{"formula": "Cu2HfTe3", "sg": "C2/m", "xc": "r2SCAN+rVV10", "elongation of the equilibrium crystal shape": 1.4, "flatness of the Wulff polyhedron": 1.52, "Wulff area ratio A_{hkl}/A_total for the dominant form [%]": 34, "weighted surface energy of the Wulff shape [J m⁻²]": 0.47, "formation energy E_f of 5 nm NPs [eV per atom]": -0.445, "Wadell sphericity of the Wulff polyhedron": 0.84}
{"formula": "Ni5Rh6", "sg": "P-1", "xc": "r²SCAN", "elongation of the equilibrium crystal shape": 1.009, "flatness of the Wulff polyhedron": 1.01, "weighted surface energy of the Wulff shape [J m⁻²]": 2.13, "formation energy E_f of 5 nm NPs [eV per atom]": 0.253, "Wadell sphericity of the Wulff polyhedron": 0.91}
{"formula": "Zr3OsO", "sg": "Cmcm", "xc": "r²SCAN", "elongation of the equilibrium crystal shape": 1.03, "flatness of the Wulff polyhedron": 1.2, "Wulff area ratio A_{hkl}/A_total for the dominant form [%]": 22, "weighted surface energy of the Wulff shape [J m⁻²]": 1.789, "formation energy E_f of 5 nm NPs [eV per atom]": -1.181, "Wadell sphericity of the Wulff polyhedron": 0.94}
{"formula": "Ga12MgY4", "sg": "Im-3m", "xc": "r2SCAN+rVV10", "elongation of the equilibrium crystal shape": 1, "flatness of the Wulff polyhedron": 1, "weighted surface energy of the Wulff shape [J m⁻²]": 1.097, "formation energy E_f of 5 nm NPs [eV per atom]": -0.385, "Wadell sphericity of the Wulff polyhedron": 0.96}
{"formula": "Nd2Te5", "sg": "Cmcm", "xc": "r2SCAN+rVV10", "elongation of the equilibrium crystal shape": 1, "flatness of the Wulff polyhedron": 3.065, "Wulff area ratio A_{hkl}/A_total for the dominant form [%]": 57, "weighted surface energy of the Wulff shape [J m⁻²]": 0.34, "formation energy E_f of 5 nm NPs [eV per atom]": -1.203, "Wadell sphericity of the Wulff polyhedron": 0.74}
{"formula": "HfO6Sc3", "sg": "P21/m", "xc": "r²SCAN", "elongation of the equilibrium crystal shape": 1.15, "flatness of the Wulff polyhedron": 1.01, "Wulff area ratio A_{hkl}/A_total for the dominant form [%]": 33, "weighted surface energy of the Wulff shape [J m⁻²]": 1.36, "formation energy E_f of 5 nm NPs [eV per atom]": -3.530, "Wadell sphericity of the Wulff polyhedron": 0.92}
{"formula": "ZrTaN", "sg": "P4/nmm", "xc": "r2SCAN+rVV10", "elongation of the equilibrium crystal shape": 1, "flatness of the Wulff polyhedron": 1.11, "Wulff area ratio A_{hkl}/A_total for the dominant form [%]": 36, "weighted surface energy of the Wulff shape [J m⁻²]": 2.394, "formation energy E_f of 5 nm NPs [eV per atom]": -1.032, "Wadell sphericity of the Wulff polyhedron": 0.88}
{"formula": "zincblende CdS", "xc": "r2SCAN+rVV10", "elongation of the equilibrium crystal shape": 1, "flatness of the Wulff polyhedron": 1, "Wulff area ratio A_{hkl}/A_total for the dominant form [%]": 97, "weighted surface energy of the Wulff shape [J m⁻²]": 0.587, "formation energy E_f of 5 nm NPs [eV per atom]": -0.663, "Wadell sphericity of the Wulff polyhedron": 0.91}
{"formula": "B4MnW3", "sg": "Pmm2", "xc": "r²SCAN", "elongation of the equilibrium crystal shape": 1.03, "flatness of the Wulff polyhedron": 1.01, "weighted surface energy of the Wulff shape [J m⁻²]": 2.639, "formation energy E_f of 5 nm NPs [eV per atom]": -0.187, "Wadell sphericity of the Wulff polyhedron": 0.91}
{"formula": "AsBiTl2", "sg": "I-42d", "xc": "r2SCAN+rVV10", "remark": "with most of the surface rearranged", "elongation of the equilibrium crystal shape": 1.1, "flatness of the Wulff polyhedron": 1, "Wulff area ratio A_{hkl}/A_total for the dominant form [%]": 26, "weighted surface energy of the Wulff shape [J m⁻²]": 0.37, "formation energy E_f of 5 nm NPs [eV per atom]": 0.264, "Wadell sphericity of the Wulff polyhedron": 0.97}
{"formula": "Eu3GeO", "sg": "Imma", "xc": "r²SCAN", "elongation of the equilibrium crystal shape": 1.01, "flatness of the Wulff polyhedron": 1.03, "Wulff area ratio A_{hkl}/A_total for the dominant form [%]": 45, "weighted surface energy of the Wulff shape [J m⁻²]": 0.771, "formation energy E_f of 5 nm NPs [eV per atom]": -1.504, "Wadell sphericity of the Wulff polyhedron": 0.96}
{"formula": "AlMn2V", "sg": "Fm-3m", "xc": "r²SCAN", "elongation of the equilibrium crystal shape": 1, "flatness of the Wulff polyhedron": 1, "Wulff area ratio A_{hkl}/A_total for the dominant form [%]": 53, "weighted surface energy of the Wulff shape [J m⁻²]": 1.98, "formation energy E_f of 5 nm NPs [eV per atom]": -0.145, "Wadell sphericity of the Wulff polyhedron": 0.96}
{"formula": "rock-salt PbTe", "sg": "Fm-3m", "xc": "r2SCAN+rVV10", "elongation of the equilibrium crystal shape": 1, "flatness of the Wulff polyhedron": 1, "weighted surface energy of the Wulff shape [J m⁻²]": 0.39, "formation energy E_f of 5 nm NPs [eV per atom]": -0.383, "Wadell sphericity of the Wulff polyhedron": 0.93}
{"formula": "Ba2GeO4", "sg": "Pnma", "xc": "r²SCAN", "elongation of the equilibrium crystal shape": 1.08, "flatness of the Wulff polyhedron": 1.098, "Wulff area ratio A_{hkl}/A_total for the dominant form [%]": 24, "weighted surface energy of the Wulff shape [J m⁻²]": 0.73, "formation energy E_f of 5 nm NPs [eV per atom]": -2.615, "Wadell sphericity of the Wulff polyhedron": 0.93}
{"formula": "fergusonite NbNdO4", "xc": "r²SCAN", "elongation of the equilibrium crystal shape": 1.1, "flatness of the Wulff polyhedron": 1.37, "Wulff area ratio A_{hkl}/A_total for the dominant form [%]": 25, "weighted surface energy of the Wulff shape [J m⁻²]": 1.08, "formation energy E_f of 5 nm NPs [eV per atom]": -3.284, "Wadell sphericity of the Wulff polyhedron": 0.924}
{"formula": "ScRu2Sb", "sg": "Fm-3m", "xc": "r2SCAN+rVV10", "elongation of the equilibrium crystal shape": 1, "flatness of the Wulff polyhedron": 1, "weighted surface energy of the Wulff shape [J m⁻²]": 2.179, "formation energy E_f of 5 nm NPs [eV per atom]": -0.397, "Wadell sphericity of the Wulff polyhedron": 0.93}
{"formula": "AsNTi3", "sg": "Cmcm", "xc": "r²SCAN", "elongation of the equilibrium crystal shape": 1.48, "flatness of the Wulff polyhedron": 1.01, "Wulff area ratio A_{hkl}/A_total for the dominant form [%]": 65, "weighted surface energy of the Wulff shape [J m⁻²]": 1.65, "formation energy E_f of 5 nm NPs [eV per atom]": -1.208, "Wadell sphericity of the Wulff polyhedron": 0.86}
{"formula": "CuNi3O", "sg": "Pm-3m", "xc": "r²SCAN", "remark": "with most of the surface rearranged", "elongation of the equilibrium crystal shape": 1, "flatness of the Wulff polyhedron": 1, "weighted surface energy of the Wulff shape [J m⁻²]": 1.213, "formation energy E_f of 5 nm NPs [eV per atom]": -0.054}
{"formula": "GeNi4V", "sg": "C2/m", "xc": "r²SCAN", "elongation of the equilibrium crystal shape": 1.06, "flatness of the Wulff polyhedron": 1.01, "weighted surface energy of the Wulff shape [J m⁻²]": 2.038, "formation energy E_f of 5 nm NPs [eV per atom]": -0.043, "Wadell sphericity of the Wulff polyhedron": 0.92}
{"formula": "C4Nb5Ta", "sg": "C2/m", "xc": "r²SCAN", "elongation of the equilibrium crystal shape": 1.03, "flatness of the Wulff polyhedron": 1.025, "Wulff area ratio A_{hkl}/A_total for the dominant form [%]": 49, "weighted surface energy of the Wulff shape [J m⁻²]": 2.31, "formation energy E_f of 5 nm NPs [eV per atom]": -0.351, "Wadell sphericity of the Wulff polyhedron": 0.86}
{"formula": "tetragonal BaMoO4", "xc": "r²SCAN", "elongation of the equilibrium crystal shape": 1, "flatness of the Wulff polyhedron": 1.18, "Wulff area ratio A_{hkl}/A_total for the dominant form [%]": 46, "weighted surface energy of the Wulff shape [J m⁻²]": 0.503, "formation energy E_f of 5 nm NPs [eV per atom]": -2.693, "Wadell sphericity of the Wulff polyhedron": 0.93}
{"formula": "Mo2BC", "sg": "Cmcm", "xc": "r²SCAN", "elongation of the equilibrium crystal shape": 1.09, "flatness of the Wulff polyhedron": 1.01, "weighted surface energy of the Wulff shape [J m⁻²]": 1.90, "formation energy E_f of 5 nm NPs [eV per atom]": -0.103}
{"formula": "NiTe2Zr6", "sg": "P-62m", "xc": "r²SCAN", "elongation of the equilibrium crystal shape": 1.21, "flatness of the Wulff polyhedron": 1, "Wulff area ratio A_{hkl}/A_total for the dominant form [%]": 41, "weighted surface energy of the Wulff shape [J m⁻²]": 1.46, "formation energy E_f of 5 nm NPs [eV per atom]": -0.414, "Wadell sphericity of the Wulff polyhedron": 0.95}
{"formula": "GeS4Y5", "sg": "I4/m", "xc": "r2SCAN+rVV10", "elongation of the equilibrium crystal shape": 1, "flatness of the Wulff polyhedron": 1.01, "weighted surface energy of the Wulff shape [J m⁻²]": 0.904, "formation energy E_f of 5 nm NPs [eV per atom]": -1.938, "Wadell sphericity of the Wulff polyhedron": 0.82}